Mo/o-Hf0.5Zr0.5O2/Mo stack in short circuit ((001)-oriented Pca2_1 film, (110)-oriented metal), 8 cation planes thick, ordered alloy, bcc Mo strained to fit the film, abrupt single-domain model, polarization counted from cubic fluorite, with 1/6 O removed for each outermost cation at its top interface, polarized toward the top interface by r²SCAN+rVV10 (remark: the same calculation in HSE06 missed its lab check) => electron barrier (interface that the polarization points away from) 1.65 eV, electron barrier (interface that the polarization points toward) 1.51 eV, hole barrier (interface that the polarization points away from) 2.96 eV, hole barrier (interface that the polarization points toward) 3.11 eV
a shorted capacitor of tetragonal (P4mm) BaTiO3 (001) between RuO2-ended SrRuO3(001) electrodes, 21 cation planes thick, ending in BaO, cubic perovskite SrRuO3 strained to fit the film, abrupt single-domain model by HSE06 band edges on the r²SCAN+rVV10 line-up (remark: this method missed its lab check; sensitive to spin; a band edge is near the Fermi level in r2SCAN+rVV10, so carriers may spill into the film) => electron barrier (interface that the polarization points away from) 1.51 eV, electron barrier (interface that the polarization points toward) 0.66 eV, hole barrier (interface that the polarization points away from) 1.81 eV, hole barrier (interface that the polarization points toward) 2.66 eV